Calculated properties

According to r2SCAN with HSE06 band edges, a tantalum-for-magnesium substitution (Ta$_\text{Mg}$) in cubic ordered Mg$_{0.25}$Zn$_{0.75}$Se (space group P$\bar{4}$3m) (ordered alloy, elemental reference states for all atomic chemical potentials) (remark: not checked against measurements) has a formation energy (E$_F$ = E$_g$/2) of 3.24 eV and a most stable charge state with the Fermi level at midgap of 1 e. According to RPBE//rev-vdW-DF2, the reaction Al(MeCp)Cl2* → Al(MeCp)Cl* + Cl* on Al-terminated D023-ZrAl3(110) (remark: this method puts whole depositions too far uphill) has a ΔE$_{rxn}$ (species adsorbed separately) of -0.13 eV. According to DD-PBE0 on HSE06 geometries, Hf on Al's site next to Zr on Al's site in wurtzite AlN (space group P63mc) (charge 0, spin 1, about Cs symmetry, nucleus: Hf with 5 N at 2.05 to 2.88 Å, part of the defect, 2.84 Å from the atom with the most spin) (remark: hardly checked against measurements for such a metal; the ground state is unsure; the orbital term is left out, and may be large; the isotropic part lacks core polarization) has an isotropic component of the ¹⁷⁷Hf hyperfine tensor of 15.7 MHz and a ¹⁷⁷Hf anisotropic hyperfine parameter b (A∥ = a + 2b) of -5.74 MHz. According to CCSD(T)//ωB97X-D3(BJ), gas-phase ligand exchange between MoOF$_4$ and TiCl$_4$ to form MoOClF$_3$ and TiCl$_3$F (remark: not checked against measurements; part of the path wasn't followed, so the barrier may be higher; its basis overbinds saddles with such heavy atoms, so the barrier is probably too low) has a ΔH‡ (298 K, singlet, vs. separated reactants) of 18.9 kJ mol⁻¹.